Computed values

tetragonal Ga2BiP in No. 122, point defect Sn_{Ga}; a hydrogen-like model (on r2SCAN+rVV10's band mass) (remark: a hydrogen-like estimate); depth of the deepest CTL from the closest band edge (HSE06 hybrid functional): 0.00 eV; HSE06 donor transition level of the dopant below the conduction-band minimum: 0.00 eV
tetragonal Al2BiAs in No. 122, point defect Zr_{Al}; the study of a defect in HSE06 (with r2SCAN's lattice and size correction); depth of the deepest CTL from the closest band edge (HSE06 hybrid functional): 0.48 eV; E_C − E_D for Zr (HSE06): 0.48 eV
tetragonal LaBiOSe2 in No. 129, point defect Br_{Se}; a hydrogen-like model (on r2SCAN+rVV10's band mass) (remark: a hydrogen-like estimate); depth of the deepest CTL from the closest band edge (HSE06 hybrid functional): 0.00 eV; E_C − E_D for Br (HSE06): 0.00 eV
tetragonal K4SeCl2 in No. 141, point defect Ba_{K}; the study of a defect in HSE06 (on r2SCAN+rVV10's structures); depth of the deepest CTL from the closest band edge (HSE06 hybrid functional): 0.14 eV; HSE06 donor transition level of the dopant below the conduction-band minimum: 0.14 eV
triclinic Ca4ZrN4 in No. 2, point defect P_{Zr}; a hydrogen-like model (on r2SCAN's band mass) (remark: a hydrogen-like estimate); depth of the deepest CTL from the closest band edge (HSE06 hybrid functional): 0.03 eV; E_C − E_D for P (HSE06): 0.03 eV
tetragonal Rb2UO4 in No. 139, point defect F_{O}; the study of a defect in HSE06 (on r2SCAN's structures); depth of the deepest CTL from the closest band edge (HSE06 hybrid functional): 1.60 eV; HSE06 donor transition level of the dopant below the conduction-band minimum: 1.60 eV
orthorhombic PbS in No. 63, point defect In_{i}; the study of a defect in HSE06 (with r2SCAN+rVV10's lattice and size correction); depth of the deepest CTL from the closest band edge (HSE06 hybrid functional): 0.57 eV
trigonal Mg5Te4Se in No. 156, point defect I_{Te}; a hydrogen-like model (on r2SCAN+rVV10's band mass) (remark: a hydrogen-like estimate); depth of the deepest CTL from the closest band edge (HSE06 hybrid functional): 0.09 eV; HSE06 donor transition level of the dopant below the conduction-band minimum: 0.09 eV